formula, space group, case, method, remark, result
the gas-phase protolysis CoCl2 + HI → CoClI + HCl, -, -, r²SCAN-D4//ωB97X-D3(BJ), the same calculation in ωB97M-V missed its lab check on transition metals' reaction enthalpies, reaction enthalpy at 298 K -16.3 kJ/mol
F⁻ production by DEA to gas-phase CHFBrI with CHBrI as the neutral fragment, -, -, PBE0-D3(BJ)//ωB97X-D3(BJ), not checked against measurements, thermochemical threshold energy at 0 K 1.18 eV
the second transition state in the aqueous cleavage of the Si-N bond of Si(OH)F2-NHSiH3 (a cluster model of silicon nitride) by F⁻, -, "3 further explicit waters, etchant at 1 mol/L, associative path; at this point: 2 H transfers", B3LYP-D4/C-PCM, -, Si-N distance (bond to the leaving group) 1.811 Å; magnitude of the imaginary frequency 1011 cm-1
Zr4Al3, P6/mmm, carbon interstitial, GGA-PBEsol, not checked against measurements, "formation energy relative to that of C's most stable site (extreme Zr-rich limit, where a native defect costs no energy) 0.00 eV; formation energy relative to that of C's most stable site (extreme Al-rich limit, where a native defect costs no energy) 0.00 eV; formation energy relative to that of C's most stable site (chemical potentials midway between their two extremes) 0.00 eV"
the gas-phase dissociative electron attachment e⁻ + Rh(CO)(N2) → Rh(N2)⁻ + CO, -, -, B2GP-PLYP-D3(BJ)//ωB97X-D3(BJ), not checked against measurements, thermochemical threshold energy at 0 K 1.06 eV
Σ = 9 (111)_1/(-1-15)_2 asymmetrical tilt boundary about [1-10] in f.c.c. silver, -, -, r²SCAN, may depend on the cell's size, "radius of the largest interstitial hole, to the nearest nucleus 2.18 Å"
Cl substituting for Si at the (114)[1-10] symmetric tilt grain boundary in C11b WSi2, -, "substituting for Si 1.7 Å from the boundary plane, one solute atom per 0.82 nm²", r²SCAN, not checked against measurements, segregation energy from a substitutional site in bulk WSi2 (negative if bound) -1.80 eV
O vacancy near the amorphous-Al2O3/bixbyite-In2O3(001) interface, -, "0.0 Å away from interface 1, within the bixbyite In2O3", HISS, one site in one model; the same calculation in HSE06 missed its lab check, transition level above valence band of bixbyite In2O3 (+2/0) 2.91 eV
full-Heusler YPd2Sn, -, DFT-r2SCAN optimised crystal structure, LAK, the lattice has imaginary phonons at 295 K in one or more functionals, product ρλ of resistivity and mean free path (constant mean free path) 14.4 ×10⁻¹⁶ Ω m²
gas-phase dissociative electron attachment e⁻ + BBr3(py) → BBr2(py)⁻ + Br, -, py: pyridine, r²SCAN-D4//ωB97X-D3(BJ), not checked against measurements, thermochemical threshold energy at 0 K 1.96 eV
α-quartz silica, -, "carbon substitutional on silicon neighboring a fluorine substitutional on oxygen, charge +1, atom: C with 3 O at 1.28 to 1.29 Å, part of the defect", HSE06 ΔSCF on r²SCAN geometries, such values missed their lab check, core-level C 1s binding-energy shift (relative to C on Si's site at charge 0) 1.38 eV
pair of neutral Sn and Te atoms in vacuum, -, "lowest state found, E(AB) − E(A) − E(B)", scalar-relativistic ωB97M-V, not checked against measurements, interaction energy (0.35 Å apart) 9507.7 eV; interaction energy (0.4 Å apart) 6645.1 eV; interaction energy (0.45 Å apart) 4828.6 eV; interaction energy (0.5 Å apart) 3583.6 eV; interaction energy (0.6 Å apart) 2032.3 eV; interaction energy (0.7 Å apart) 1191.4 eV